crystal, space group, system, theory, remark, result
KCu₂BiCl₆, R3̄, "neutral vacancy on the K sublattice (V_K), 40-atom cell", r2SCAN, -, "avg. 1NN radial relaxation around the defect (+ outward, − inward) -0.075 Å; displacement d_max of the most displaced host atom 0.145 Å"
SnGeIn₄Se₈, R3m, "neutral vacancy on the In sublattice (V_In) (6-fold site), 28-atom cell", PBEsol, -, "avg. 1NN radial relaxation around the defect (+ outward, − inward) -0.106 Å; displacement d_max of the most displaced host atom 0.283 Å"
In₆GaPAs₆, P1, "neutral Ga on the As site (Ga_As) (site 3 of 6), 42-atom cell", r2SCAN, -, "avg. 1NN radial relaxation around the defect (+ outward, − inward) -0.006 Å; displacement d_max of the most displaced host atom 0.086 Å"
SnPt₂S₂Se₄, P3m1, "neutral vacancy on the S sublattice (V_S) (next to 3 Sn), 36-atom cell", r2SCAN+D3(BJ), -, "avg. 1NN radial relaxation around the defect (+ outward, − inward) 0.005 Å; displacement d_max of the most displaced host atom 0.676 Å"
Ga2Al4P3Sb3, P-4m2, "neutral P-on-Al antisite (site 1 of 2), 24-atom cell", r2SCAN, -, "avg. 1NN radial relaxation around the defect (+ outward, − inward) 0.040 Å; displacement d_max of the most displaced host atom 0.097 Å"
ZrSn₃S₇Se, Pm, "neutral vacancy on the S sublattice (V_S) (site 6 of 7), 36-atom cell", r2SCAN+D3(BJ), -, "avg. 1NN radial relaxation around the defect (+ outward, − inward) 0.145 Å; displacement d_max of the most displaced host atom 0.391 Å"
Mn2PdAu3, Cmmm, "neutral Au-on-Pd antisite, 36-atom cell", r2SCAN, -, "avg. 1NN radial relaxation around the defect (+ outward, − inward) 0.027 Å; displacement d_max of the most displaced host atom 0.031 Å"
spinel LiCo₂O₄, -, "neutral Co on the Li site (Co_Li), 28-atom cell", r2SCAN, -, "avg. 1NN radial relaxation around the defect (+ outward, − inward) -0.017 Å; displacement d_max of the most displaced host atom 0.027 Å"
Ag₂AuSn, P4/mmm, "neutral vacancy on the Au sublattice (V_Au), 32-atom cell", r2SCAN, -, "avg. 1NN radial relaxation around the defect (+ outward, − inward) -0.033 Å; displacement d_max of the most displaced host atom 0.036 Å"
SrSnP₂O₈, P3̄, "neutral vacancy on the O sublattice (V_O) (2-fold site), 36-atom cell", r2SCAN, -, "avg. 1NN radial relaxation around the defect (+ outward, − inward) -0.366 Å; displacement d_max of the most displaced host atom 0.728 Å"
Ni₃Sn₄, R3̄m, "neutral Ni on the Sn site (Ni_Sn) (6-fold site), 28-atom cell", r2SCAN, -, "avg. 1NN radial relaxation around the defect (+ outward, − inward) -0.028 Å; displacement d_max of the most displaced host atom 0.125 Å"
Pd₃Au₁₃, Amm2, "neutral vacancy on the Pd sublattice (V_Pd) (next to 11 Au and 1 Pd), 32-atom cell", r2SCAN, -, "avg. 1NN radial relaxation around the defect (+ outward, − inward) -0.036 Å; displacement d_max of the most displaced host atom 0.067 Å"
TiPt₆In, P4/mmm, "neutral vacancy on the Ti sublattice (V_Ti), 32-atom cell", r2SCAN, -, "avg. 1NN radial relaxation around the defect (+ outward, − inward) -0.006 Å; displacement d_max of the most displaced host atom 0.031 Å"
TiZnGa, P6̄m2, "neutral Ga on the Ti site (Ga_Ti), 36-atom cell", r2SCAN, -, "avg. 1NN radial relaxation around the defect (+ outward, − inward) 0.001 Å; displacement d_max of the most displaced host atom 0.068 Å"
Ba₂PbB₆O₁₂, R3̄, "neutral vacancy on the B sublattice (V_B), 42-atom cell", HSE06, -, "avg. 1NN radial relaxation around the defect (+ outward, − inward) 0.387 Å; displacement d_max of the most displaced host atom 0.800 Å"
VCo₂Pt, R3̄m, "neutral Co on the Pt site (Co_Pt), 36-atom cell", PBEsol, doubtful, "avg. 1NN radial relaxation around the defect (+ outward, − inward) -0.047 Å; displacement d_max of the most displaced host atom 0.056 Å"
Ba₄Sc₃O₁₀, I4/mmm, "neutral vacancy on the Sc sublattice (V_Sc) (site 2 of 2), 34-atom cell", r2SCAN, -, "avg. 1NN radial relaxation around the defect (+ outward, − inward) 0.103 Å; displacement d_max of the most displaced host atom 0.303 Å"
Ga₆PAs₂Sb₃, P1, "neutral vacancy on the Ga sublattice (V_Ga) (site 2 of 6), 24-atom cell", r2SCAN, -, "avg. 1NN radial relaxation around the defect (+ outward, − inward) -0.240 Å; displacement d_max of the most displaced host atom 0.353 Å"
ScAlNb₂O₈, Cm, "neutral vacancy on the O sublattice (V_O) (site 8 of 8), 36-atom cell", r2SCAN, -, "avg. 1NN radial relaxation around the defect (+ outward, − inward) 0.014 Å; displacement d_max of the most displaced host atom 0.148 Å"
Sc₃ZrO, Cm, "neutral vacancy on the Zr sublattice (V_Zr) (13-fold site), 30-atom cell", r2SCAN, -, "avg. 1NN radial relaxation around the defect (+ outward, − inward) 0.100 Å; displacement d_max of the most displaced host atom 0.161 Å"
PtNi₂B, Cmcm, "neutral Pt on the B site (Pt_B), 24-atom cell", r2SCAN, -, "avg. 1NN radial relaxation around the defect (+ outward, − inward) 0.216 Å; displacement d_max of the most displaced host atom 0.376 Å"
Co₃PtPd, R3m, "neutral Pd on the Pt site (Pd_Pt), 35-atom cell", r2SCAN, -, "avg. 1NN radial relaxation around the defect (+ outward, − inward) 0.002 Å; displacement d_max of the most displaced host atom 0.022 Å"
Zr₂TiSn, P4/mmm, "neutral Ti on the Sn site (Ti_Sn), 32-atom cell", r2SCAN, -, "avg. 1NN radial relaxation around the defect (+ outward, − inward) -0.083 Å; displacement d_max of the most displaced host atom 0.109 Å"
ordered Mg₀.₂₅Zn₀.₇₅O, I4/mmm, "neutral vacancy on the Mg sublattice (V_Mg), 40-atom cell", r2SCAN, -, "avg. 1NN radial relaxation around the defect (+ outward, − inward) 0.159 Å; displacement d_max of the most displaced host atom 0.180 Å"
Co3BSn, Pm-3m, "neutral B vacancy, 35-atom cell", r2SCAN, -, "avg. 1NN radial relaxation around the defect (+ outward, − inward) -0.088 Å; displacement d_max of the most displaced host atom 0.103 Å"
Ca₂Cu₄ZnGa₃, P4̄m2, "neutral Cu on the Ga site (Cu_Ga) (5-fold site), 30-atom cell", r2SCAN, -, "avg. 1NN radial relaxation around the defect (+ outward, − inward) -0.095 Å; displacement d_max of the most displaced host atom 0.281 Å"
NbSi4C5, I-4m2, "neutral Si-on-Nb antisite, 50-atom cell", r2SCAN, -, "avg. 1NN radial relaxation around the defect (+ outward, − inward) -0.136 Å"
Y₃Ni₈Ga, Cm, "neutral Ga on the Y site (Ga_Y) (next to 1 Ga, 12 Ni and 3 Y), 36-atom cell", r2SCAN, -, "avg. 1NN radial relaxation around the defect (+ outward, − inward) -0.025 Å; displacement d_max of the most displaced host atom 0.398 Å"
Hf7TiC8, P4/mmm, "neutral C vacancy (site 2 of 4), 32-atom cell", r2SCAN, -, "avg. 1NN radial relaxation around the defect (+ outward, − inward) 0.064 Å; displacement d_max of the most displaced host atom 0.078 Å"
MgWPd₆, P4/mmm, "neutral Mg on the W site (Mg_W), 32-atom cell", r2SCAN, -, "avg. 1NN radial relaxation around the defect (+ outward, − inward) 0.048 Å; displacement d_max of the most displaced host atom 0.050 Å"
In₄Al₃AsSb₆, Cm, "neutral vacancy on the In sublattice (V_In) (site 2 of 4), 42-atom cell", PBEsol, -, "avg. 1NN radial relaxation around the defect (+ outward, − inward) -0.526 Å; displacement d_max of the most displaced host atom 0.734 Å"
scheelite-type ScVO₄, -, "neutral vacancy on the vanadium sublattice (v_V), 24-atom cell", r2SCAN, -, "avg. 1NN radial relaxation around the defect (+ outward, − inward) 0.195 Å; displacement d_max of the most displaced host atom 0.204 Å"